Computed values

| formula | space group | case | theory | remark | result |
|---|---|---|---|---|---|
| NiAl (nickel monoaluminide) | No. 221 | [011]-oriented step edge on the aluminum-terminated (100) face, unreconstructed, one layer high, from the vicinal (2 -1 1) surface with terraces 4.0 Å wide, second lowest-energy edge termination in PBEsol at midway chemical potentials, whose least coordinated atom is Ni with 8 neighbours, with 1 fewer Al atom per period than the crystal and its terraces would have, for the Ni atom with 8 neighbours within 2.98 Å | PBEsol | - | outward displacement from the bulk site (normal to the vicinal surface) -0.22 Å; mean change in its bond lengths from the bulk -3.6 %; centre of its occupied d states (relative to the Fermi level) -1.83 eV |
| CoSi2 (cobalt disilicide) | - | non-close-packed step running along [11-2] on the (111) surface, fluorite structure, unreconstructed, terrace ending in a whole Si-Co-Si layer, one layer high, from the vicinal (132) surface with terraces 7.5 Å wide, lowest-energy edge termination in PBEsol at midway chemical potentials, whose least coordinated atom is Si with 5 neighbours, with 1 more Si atom per period than the crystal and its terraces would have, mean over the Si atoms with 8 neighbours within 2.76 Å | PBEsol | - | outward displacement from the bulk site (normal to the vicinal surface) 0.03 Å; mean change in its bond lengths from the bulk -0.1 % |
| RuAl | Pm-3m | step along [011] on the Al-ended (100) surface, unreconstructed, one layer high, from the vicinal (6 -1 1) surface with terraces 12.6 Å wide, third lowest-energy edge termination in PBEsol at midway chemical potentials, whose least coordinated atom is Al with 7 neighbours, with 1 fewer Al atom per period than the crystal and its terraces would have, for the Ru atom with 12 neighbours within 3.09 Å | PBEsol | - | outward displacement from the bulk site (normal to the vicinal surface) 0.07 Å; mean change in its bond lengths from the bulk -0.6 %; centre of its occupied d states (relative to the Fermi level) -2.24 eV |
| NiSi2 (nickel disilicide) | - | B step edge (close-packed, triangular microfacet) on the (111) face, fluorite structure, unreconstructed, terrace ending in a whole Si-Ni-Si layer, one layer high, from the vicinal (331) surface with terraces 7.7 Å wide, third lowest-energy edge termination in PBEsol at midway chemical potentials, whose least coordinated atom is Si with 4 neighbours, with 1 more Si atom per period than the crystal and its terraces would have, for the Si atom with 4 neighbours within 2.80 Å | PBEsol | - | outward displacement from the bulk site (normal to the vicinal surface) 0.00 Å; mean change in its bond lengths from the bulk -4.3 % |
| Mo | Im-3m | step along [-111] on the (211) surface, unreconstructed, one layer high, from the vicinal (734) surface with terraces 15.5 Å wide, mean over the Mo atoms with 8 neighbours within 3.25 Å | PBEsol | - | outward displacement from the bulk site (normal to the vicinal surface) -0.18 Å; mean change in its bond lengths from the bulk -2.8 %; centre of its occupied d states (relative to the Fermi level) -2.20 eV |
| Ru (ruthenium) | No. 194 | ledge along [1-210] characteristic of vicinal planes tilted towards (10-10) from the (10-11) face, unreconstructed, terrace ending in a close pair of planes, one layer high, from the vicinal (40-43) surface with terraces 18.2 Å wide, lowest-energy edge termination in PBEsol, whose least coordinated atom is Ru with 8 neighbours, mean over the Ru atoms with 9 neighbours within 3.15 Å | PBEsol | - | outward displacement from the bulk site (normal to the vicinal surface) -0.05 Å; mean change in its bond lengths from the bulk -0.9 %; centre of its occupied d states (relative to the Fermi level) -2.72 eV |
| TiN | Fm-3m | (110) surface, 16.5 Å slab, relaxed in the 1×1 cell, cut between atomic planes 1.50 Å apart, with Ti and N outermost on both sides, for the Ti atom 0.14 Å below the outermost atom | r2SCAN | r2SCAN probably overstates the clean faces' magnetism | outward displacement from the bulk site -0.18 Å; lateral displacement from the bulk site 0.00 Å; Bader charge 1.61 e; shortest Ti-N distance 1.98 Å |
| Cu (copper) | No. 225 | kink in the [011]-oriented step on the (100) surface, unreconstructed, from the vicinal (29 -5 3) surface with kinks 10.1 Å apart and terraces 9.1 Å wide, mean over the Cu atoms with 8 neighbours within 3.03 Å | PBEsol | - | outward displacement from the bulk site (normal to the vicinal surface) -0.06 Å; mean change in its bond lengths from the bulk -1.1 %; centre of its occupied d states (relative to the Fermi level) -2.45 eV |